Relaxed structures from a DFT study of Mg on Hf's site near the interface of monoclinic HfO2(001) on amorphous SiO2

They can include metastable forms and reference structures, such as a clean host or a free molecule. Learned potentials proposed many of the starting structures, and made any amorphous part.

A periodic cell (Hf99MgO356Si78, charge +1, net moment 1 μB), relaxed in HSE06:
534
Lattice="11.5873 11.5557 0 -11.3424 11.5557 0 0 0 26.6217" pbc="T T T"
O 0.512 4.082 0.027
O -0.971 1.785 0.11
O -3.452 8.818 0.099
O 7.949 8.818 0.098
O 3.452 11.29 0.085
O -7.963 11.354 0.081
O -0.827 13.356 0.105
O 0.671 15.613 0.053
O 3.026 20.193 0.072
O 3.05 8.565 0.156
O 1.332 18.282 0.215
O 6.272 15.681 0.305
O 0.697 9.18 0.45
O -5.136 15.863 0.373
O -1.842 5.237 0.517
O 5.495 6.982 0.488
O 2.93 13.829 0.517
O -1.676 16.849 0.499
O 0.74 20.852 0.511
O -3.857 11.82 0.6
O -8.58 13.862 0.582
O -5.981 7.025 0.73
Hf -5.75 11.429 0.712
Hf 5.673 11.388 0.702
O 7.574 11.751 0.656
Hf 3.699 18.326 0.927
Hf -1.408 8.97 0.953
Hf -1.31 20.555 0.972
Hf 0.776 2.186 1.231
Hf 0.928 13.758 1.223
Hf -3.723 4.457 1.253
Mg 3.617 6.861 1.279
Hf -3.494 16.024 1.284
Hf -2.19 12.316 1.41
Hf 9.239 12.311 1.422
Hf 4.844 14.727 1.387
Hf -9.028 10.082 1.544
Hf -6.571 14.832 1.497
Hf 0.074 5.492 1.64
Hf 2.455 10.057 1.587
Hf 0.279 17.123 1.581
Hf -4.616 7.985 1.664
Hf 6.877 7.968 1.682
O -10.137 11.841 1.779
O 1.345 11.837 1.776
O -3.006 14.2 1.825
O 8.432 14.209 1.812
O 3.755 16.453 1.757
O 3.752 4.961 1.898
O 5.838 9.636 1.856
O -5.56 9.739 1.889
O -0.781 7.299 1.981
O -0.701 18.889 2.008
O -3.706 6.151 2.449
O -1.31 10.651 2.381
O 10.133 10.655 2.406
O -5.843 12.993 2.405
O 5.602 12.99 2.361
O 0.909 3.739 2.546
O 1.045 15.311 2.539
O -3.59 17.708 2.454
O -8.156 8.341 2.552
O -0.637 1.705 2.749
O 1.641 6.264 2.73
O 3.276 8.369 2.656
O -2.799 8.63 2.704
O 8.602 8.634 2.709
O -0.499 13.273 2.734
O 3.914 10.943 2.766
O -7.581 10.95 2.772
O 6.436 15.558 2.827
O 1.802 17.806 2.83
O -4.987 15.534 2.865
O -1.143 5.066 3.203
O 1.232 9.711 3.247
O 3.677 14.394 3.223
O -1.025 16.639 3.2
O -3.171 12.075 3.279
O 8.274 12.089 3.296
O -7.783 14.4 3.258
O 1.397 21.272 3.259
O 5.827 7.498 3.397
O -5.554 7.57 3.47
Hf 2.662 4.637 3.663
Hf -1.968 6.952 3.712
Hf -6.605 9.336 3.743
Hf -11.104 11.525 3.663
Hf 0.354 11.534 3.651
Hf -4.168 13.798 3.713
Hf 7.282 13.832 3.694
Hf 2.757 16.161 3.697
Hf -1.821 18.497 3.718
Hf 4.841 9.307 3.761
Hf -7.35 12.593 4.045
Hf 4.109 12.596 4.034
Hf 1.774 7.91 4.134
Hf -2.779 10.269 4.102
Hf 8.681 10.278 4.112
Hf 1.914 19.469 4.129
Hf -0.581 3.298 4.188
Hf -5.139 5.678 4.17
Hf -0.466 14.887 4.158
Hf -5.024 17.208 4.199
O -9.39 12.327 4.412
O 2.079 12.315 4.406
O -2.593 3.014 4.511
O -4.79 10.006 4.464
O 6.672 9.973 4.455
O -2.464 14.566 4.519
O 4.458 16.935 4.475
O 4.342 5.335 4.551
O -0.239 7.534 4.555
O -0.098 19.092 4.566
O -0.908 10.539 5.04
O 10.562 10.54 5.048
O 5.998 12.853 5.031
O 1.319 3.622 5.11
O -3.231 5.919 5.1
O -7.803 8.242 5.149
O -5.46 12.853 5.057
O 1.443 15.18 5.095
O -3.119 17.475 5.107
O 3.663 8.228 5.189
O -0.294 1.452 5.342
O -7.068 10.709 5.343
O 4.392 10.702 5.341
O -0.17 13.009 5.333
O 2.076 6.073 5.378
O -2.5 8.369 5.362
O -4.714 15.319 5.411
O 6.742 15.32 5.38
O 2.208 17.621 5.412
O -2.367 19.925 5.366
O -0.959 4.377 5.945
O 1.371 8.965 5.899
O -3.17 11.287 5.916
O 8.291 11.279 5.92
O -7.726 13.581 5.917
O 3.732 13.589 5.893
O -0.829 15.939 5.939
O 1.501 20.516 5.909
O -5.493 6.583 6.038
O 5.966 6.613 6.034
Hf 1.617 1.732 6.294
Hf -2.974 4.043 6.346
Hf -0.6 8.608 6.341
Hf 6.29 10.945 6.295
Hf -5.168 10.953 6.302
Hf 1.73 13.279 6.285
Hf -0.47 20.164 6.348
Hf 3.936 6.345 6.389
Hf -2.84 15.596 6.357
Hf 4.065 17.904 6.376
Hf -8.346 9.646 6.745
Hf -1.428 11.963 6.714
Hf 10.036 11.961 6.722
Hf -6.011 14.301 6.74
Hf 5.452 14.297 6.718
Hf 0.787 5.05 6.784
Hf -3.758 7.341 6.793
Hf 3.116 9.641 6.753
Hf 0.909 16.611 6.787
Hf -3.629 18.897 6.795
O -9.314 11.435 7.045
O 2.15 11.434 7.039
O -4.736 9.116 7.105
O 6.734 9.119 7.111
O -2.354 13.782 7.143
O 9.106 13.781 7.132
O 4.501 16.08 7.134
O 4.399 4.533 7.175
O -0.136 6.845 7.226
O -0.013 18.402 7.236
O -0.578 10.265 7.637
O -0.454 21.822 7.644
O 1.666 3.343 7.72
O -5.125 12.594 7.67
O 6.338 12.589 7.651
O 1.781 14.897 7.703
O -2.889 5.645 7.757
O -7.455 7.95 7.76
O 4.008 7.948 7.784
O -2.765 17.204 7.756
O -6.67 10.51 7.933
O 4.794 10.505 7.926
O 0.236 12.831 7.944
O 0.116 1.279 7.951
O 2.453 5.905 8.027
O -2.1 8.181 8.026
O -4.302 15.165 8.007
O 7.153 15.166 7.986
O 2.582 17.461 8.033
O -1.977 19.737 8.032
O 2.005 9.286 8.497
O -2.51 11.622 8.512
O 8.955 11.626 8.515
O 4.41 13.979 8.527
O 2.138 20.847 8.501
O -0.301 4.695 8.605
O -7.052 13.981 8.555
O -0.182 16.25 8.605
O -4.791 7.029 8.671
O 6.674 7.024 8.674
Hf -5.791 8.8 8.944
Hf 5.677 8.797 8.947
Hf -10.365 11.104 8.881
Hf 1.094 11.102 8.875
Hf -3.423 13.411 8.914
Hf 8.044 13.419 8.904
Hf 3.333 4.203 8.987
Hf 3.454 15.755 8.969
Hf -1.223 6.502 9.065
Hf -1.106 18.055 9.069
Hf -6.636 12.142 9.299
Hf 4.828 12.145 9.282
Hf 0.169 2.887 9.382
Hf -4.358 5.199 9.431
Hf -2.086 9.818 9.364
Hf 9.381 9.819 9.366
Hf 0.282 14.439 9.37
Hf -4.236 16.752 9.44
Hf 2.496 7.546 9.462
Hf 2.615 19.102 9.455
O -4.073 9.533 9.732
O 7.396 9.527 9.738
O -8.631 11.808 9.676
O 2.833 11.805 9.66
O -1.819 2.432 9.87
O 0.531 7.095 9.921
O -1.7 13.974 9.878
O -6.24 16.443 9.88
O 5.223 16.446 9.851
O 0.652 18.649 9.922
O -0.208 10.129 10.199
O 6.712 12.399 10.248
O -0.083 21.685 10.202
O 2.028 3.178 10.32
O -4.754 12.396 10.265
O 2.142 14.735 10.294
O -2.493 5.366 10.378
O -7.036 7.735 10.385
O 4.435 7.735 10.396
O -2.373 16.907 10.367
O -6.325 10.225 10.516
O 5.143 10.23 10.511
O 0.593 12.542 10.541
O -4.002 14.838 10.541
O 7.467 14.845 10.521
O 0.473 0.99 10.551
O 2.836 5.604 10.637
O 2.962 17.154 10.625
O -1.77 7.91 10.725
O -1.65 19.462 10.732
O 2.114 8.832 11.099
O -2.495 10.953 11.134
O 8.971 10.954 11.133
O -7.021 13.166 11.085
O 4.441 13.179 11.053
O 2.236 20.387 11.101
O -0.092 15.419 11.243
O -0.207 3.874 11.253
O -4.744 6.119 11.502
Hf -9.02 12.768 11.543
Hf 2.444 12.77 11.521
O -4.617 17.681 11.528
Hf -2.243 3.632 11.584
Hf 4.717 5.927 11.635
Hf -4.404 10.467 11.607
Hf 7.061 10.469 11.606
Hf -2.127 15.175 11.588
Hf 4.835 17.479 11.617
Hf 0.107 8.252 11.709
Hf 0.235 19.807 11.708
Hf -0.711 11.539 11.829
Hf 10.755 11.536 11.831
Hf -5.214 13.758 11.808
Hf 6.251 13.761 11.785
Hf -7.613 9.466 11.903
Hf 3.853 9.473 11.897
Hf 1.555 4.597 12.046
Hf 1.671 16.151 12.018
O 3.014 11.143 12.338
Hf -3.07 7.037 12.405
O -3.944 8.768 12.377
O 7.517 8.778 12.393
O -8.45 11.134 12.351
Hf -2.942 18.607 12.423
O -6.335 15.414 12.496
O 5.133 15.427 12.465
O 1.453 6.88 12.576
O 1.581 18.419 12.556
O -0.447 9.841 12.703
O -0.334 21.393 12.704
O -1.713 13.207 12.805
O 9.76 13.215 12.788
O 2.662 14.455 12.832
O 2.545 2.898 12.87
O -4.141 12.232 12.889
O 7.329 12.238 12.869
O -7.467 7.703 12.995
O 4.003 7.72 12.998
O 7.736 14.636 13.027
O -2.124 4.956 13.085
O -6.012 10.519 13.088
O 5.446 10.531 13.086
O 0.806 12.22 13.148
O -3.727 14.631 13.052
O -2.012 16.528 13.06
O -1.002 7.085 13.193
O -10.654 12.206 13.155
O -0.861 18.639 13.185
O 3.282 5.406 13.268
O 3.404 16.939 13.257
Si 4.117 14.69 13.523
Si 2.711 6.898 13.587
O -6.572 13.162 13.632
O 4.9 13.182 13.577
Si 8.372 13.273 13.635
Si -7.34 14.675 13.564
O 0.58 16.333 13.633
Si 2.83 18.429 13.581
O 0.459 4.79 13.658
Si -3.098 13.264 13.659
Si -0.891 5.592 13.946
Si -0.766 17.139 13.918
Si 5.144 11.641 14.227
O 1.6 9.847 14.267
Si -6.314 11.606 14.251
O 1.708 21.364 14.265
O -3.473 6.933 14.369
O -3.279 18.523 14.401
Si -10.647 11.273 14.466
Si 0.809 11.297 14.466
O 4.029 15.102 15.035
O 2.304 7.431 15.06
O -7.543 11.033 15.085
O -0.698 11.023 15.051
O 10.775 11.02 15.057
O 3.905 11.116 15.075
O -7.403 15.15 15.061
O 2.399 18.944 15.053
O -3.16 13.241 15.281
O 8.325 13.261 15.256
O -5.211 11.798 15.403
O 6.25 11.853 15.37
O -1.078 5.401 15.546
Si 1.622 8.827 15.536
O -2.487 9.073 15.533
O -0.974 16.908 15.505
Si 1.709 20.336 15.53
O 8.929 9.149 15.604
O -9.832 11.942 15.717
O 1.603 11.984 15.72
Si -3.299 7.675 15.772
Si -3.11 19.238 15.82
O 0.082 8.672 15.968
Si -1.122 9.769 16.001
O 0.162 20.195 15.952
Si -1.001 21.341 16.024
Si 7.011 12.986 16.215
Si -8.577 11.093 16.306
Si 2.881 11.167 16.303
Si -4.462 12.938 16.252
O -4.732 7.99 16.431
O 6.137 14.35 16.416
O 6.798 7.808 16.531
O -5.365 14.279 16.47
Si -6.75 15.131 16.525
Si 4.739 15.188 16.466
O -9.028 9.566 16.672
O 2.463 9.632 16.675
O 4.876 16.767 16.757
O 4.786 5.122 16.925
O -2.554 6.843 16.974
Si -1.065 17.39 17.036
O -2.24 18.486 16.987
Si -1.288 5.852 17.082
O -1.289 10.315 17.495
O 10.273 10.343 17.521
O -7.874 14.474 17.469
O 3.665 14.573 17.485
O 0.346 18.033 17.494
O 0.021 6.64 17.606
O 4.515 7.728 17.573
O -7.959 11.834 17.586
O 3.493 11.928 17.574
O -6.9 7.722 17.726
O -4.138 12.338 17.714
O 7.32 12.368 17.672
Si -5.4 8.359 17.839
Si 6.002 8.36 17.801
O 6.26 9.947 17.802
Si 4.105 6.196 17.932
O 2.513 6.041 17.982
O -5.214 9.944 18.023
Si 4.331 17.708 17.964
O -1.481 4.68 18.229
O -1.352 16.234 18.169
O 2.766 17.518 18.239
Si -8.318 13.214 18.358
Si 3.184 13.318 18.353
O 1.452 1.661 18.684
Si 1.142 6.42 18.732
Si 6.996 11.105 18.662
O 1.606 13.391 18.654
Si -4.438 11.139 18.788
Si 1.307 17.912 18.778
Si -1.405 10.628 19.058
Si 10.026 10.6 19.079
O -4.779 7.687 19.191
O 5.162 17.181 19.242
O 6.416 7.854 19.302
O 8.42 10.677 19.322
O 4.709 5.848 19.389
O -2.989 10.739 19.413
O -0.587 11.979 19.367
O 10.785 11.96 19.486
O 1.348 7.765 19.587
O 1.388 19.304 19.569
Si -0.757 4.404 19.687
O 0.64 5.226 19.7
O -7.425 13.296 19.683
O 4.086 13.355 19.675
Si -0.72 15.965 19.661
O 5.916 11.424 19.814
Si 0.487 13.098 19.79
O 0.669 16.795 19.759
Si 0.345 1.47 19.854
O -0.691 9.448 19.918
O -0.434 2.864 19.992
O -5.455 11.546 19.977
O -0.385 14.43 19.986
O -0.648 20.963 19.954
Si -5.292 6.425 20.054
Si 5.9 6.594 20.169
O -4.051 5.459 20.35
Si 0.766 8.979 20.45
O -9.693 10.131 20.444
O 1.849 10.194 20.399
O -4.192 17.161 20.353
Si 0.807 20.477 20.482
Si 4.947 12.401 20.642
Si -6.59 12.409 20.728
O -1.743 16.43 20.826
O -1.645 4.882 20.957
O 1.31 12.637 21.126
O -10.199 12.56 21.207
O -6.001 6.821 21.469
Si 2.205 11.332 21.511
O 3.808 11.62 21.522
O 5.995 13.298 21.468
Si -3.174 16.664 21.496
Si -3.112 5.021 21.583
O 5.265 6.951 21.636
Si -9.316 11.235 21.579
O -7.714 11.546 21.55
O -5.743 13.418 21.647
O 0.635 8.537 22.011
O 5.379 15.753 21.996
O 0.675 20.001 22.031
O -3.822 15.29 22.11
O 7.902 15.155 22.175
O -6.411 15.903 22.157
Si 6.4 14.555 22.369
Si -5.309 14.731 22.437
Si 5.161 17.258 22.555
O -3.083 17.829 22.639
O -3.158 6.195 22.725
Si 4.913 5.854 22.768
O -9.795 10.594 23.014
O 1.694 10.747 22.95
O 3.666 17.353 23.095
Si 0.827 9.422 23.342
Si 0.856 20.848 23.393
O 3.529 6.115 23.56
O -5.476 5.863 23.854
O 6.2 13.99 23.885
O -5.311 17.418 23.92
O -0.596 21.278 23.939
Si -4.082 6.622 24.001
O -0.614 9.754 23.971
O -5.38 14.291 24.001
Si -3.922 18.207 23.98
O 7.105 8.2 24.248
O 1.613 4.59 24.272
O -4.344 8.185 24.259
O -1.155 12.209 24.323
O 10.303 12.174 24.317
O -0.277 2.899 24.41
O -0.114 14.521 24.423
O 1.865 16.16 24.362
O 1.606 8.595 24.497
O -3.124 10.388 24.497
O 8.273 10.424 24.506
Si 3.365 16.689 24.549
O 3.671 12.96 24.587
O 1.47 19.946 24.587
O -0.85 5.404 24.713
O -7.821 13.178 24.667
Si 3.003 5.178 24.752
Si -1.594 10.721 24.796
Si 9.815 10.705 24.794
O -0.57 17.054 24.751
Si 4.955 13.951 24.892
O 4.3 15.415 24.923
Si 0.239 4.28 25.037
Si -6.568 14.169 25.051
Si 0.481 15.882 25.064
Si -0.366 1.536 25.221
Si -0.226 13.144 25.208
O 4.064 4.085 25.259
O -3.356 6.05 25.34
Si -4.15 9.419 25.305
Si 7.272 9.426 25.302
O -3.13 17.613 25.254
O -5.467 10.211 25.747
O 5.937 10.193 25.73
O -10.193 12.621 25.703
O 1.276 12.624 25.68
O 3.583 17.737 25.7
Si -1.806 6.155 25.774
Si -1.606 17.768 25.753
O -1.23 7.614 26.027
Si 2.91 12.628 25.98
Si -8.562 12.693 26.03
O -1.152 19.27 26.01
Si 1.641 8.325 26.066
O 2.68 6.048 26.178
Si 1.524 19.759 26.184
O 1.362 6.632 26.286
O -1.412 10.702 26.411
O 9.986 10.723 26.412
O 5.35 13.346 26.366
O -6.104 13.5 26.457
